Simulation summary

Q: What does r2SCAN give for IrPdO$_{4}$ (space group P2/m, #10)?
A: The volume is 10.7 Å³/atom.